First-principles data

A 2D slab of orthorhombic arsenic (1L) was studied in r2SCAN+D4, where its IP equals 4.90 eV. Within PBE, the (001) surface plane of rock salt magnesium sulfide in Fm3̄m, no. 225 (12.9 Å thick) is found to have an IP of 5.52 eV. Within TPSS, the (100) surface plane of zirconia in Pca2₁, no. 29 (10.5 Å thick) is found to have an IP of 7.29 eV. Within SCAN, a 2D slab of BiSnSbTe₄ in R3m, no. 160 (N = 2 layers) is found to have an IP of 4.85 eV. Within HSE06@PBE, the (001) surface of InSe in Pnnm (10.3 Å film) is found to have an IP of 5.84 eV. The (100) surface plane of silver copper sulfide in Cmcm, no. 63 (7.8 Å thick) was studied in revPBE+D3(BJ), where its IP equals 5.35 eV. The (112̄0) surface plane of B₃AlN₄ in P3m1, no. 156 (6.7 Å thick) was studied in HSE06@PBE, where its IP equals 6.22 eV. Within PBE, the (010) surface plane of Ag₂LiBr₃ in Cmmm, no. 65 (8.4 Å thick) is found to have an IP of 4.93 eV. The (010) surface plane of Ge₂N₂O in Cmc2₁, no. 36 (11.6 Å thick) was studied in PBE+D3, where its IP equals 6.52 eV. A sheet of InSbTe3 was studied in r²SCAN, where its IP equals 5.20 eV. Within PBEsol, the (100) surface plane of lanthanum copper oxyselenide in P4/nmm, no. 129 (8.0 Å thick) is found to have an IP of 3.66 eV. Within HSE06, a 2D slab of TaInS₂Se₂ in Pm, no. 6 (N = 2 layers) (remark: doubtful) is found to have an IP of 6.01 eV. The (100) surface of ZrGeO4 in I-4m2 (7.7 Å film) was studied in HSE06@PBE, where its IP equals 7.91 eV. The (001) surface plane of BaSiN₂ in Cmce, no. 64 (7.6 Å thick) was studied in PBEsol, where its IP equals 3.19 eV. The (11-20) surface of AlBN2 in P3m1 (5.7 Å film) was studied in r²SCAN, where its IP equals 5.27 eV. Within r²SCAN, the (010) surface plane of TiHfSe₄ in Pc, no. 7 (19.4 Å thick) is found to have an IP of 5.96 eV. The (111) surface plane of antifluorite lithium oxide (7.9 Å thick) was studied in HSE06@PBE, where its IP equals 5.21 eV. Within HSE06@PBE, the (0001) surface of alpha-quartz SiO2 in P3221 (9.2 Å film) is found to have an IP of 9.77 eV. When SiO2 (amorphous) is measured, the ionisation energy is 9.4 eV. The (11-20) surface of K4SeTe in R-3m (5.6 Å film) was studied in PBEsol+D3(BJ), where its IP equals 3.61 eV. The (100) surface plane of CuAgAs₂S₂ in Pmn2₁, no. 31 (3.9 Å thick) was studied in LDA, where its IP equals 5.19 eV. A 2D slab of PtZrSn₂S₄Se₄ was studied in r²SCAN, where its IP equals 6.28 eV. Within HSE06, a 2D slab of TiZrSeS₅ in Pm, no. 6 (1L) (remark: doubtful) is found to have an IP of 6.30 eV. The (001) surface plane of Cs₃HF₂ in Immm, no. 71 (19.2 Å thick) was studied in r²SCAN, where its IP equals 2.99 eV. The (001) surface of ZnSeO4 in P2/c (7.2 Å film) was studied in HSE06@PBE (remark: doubtful: the cells may differ in a second way, such as a distortion that only some of them made, so their differences needn't come from the stated change), where its IP equals 9.48 eV.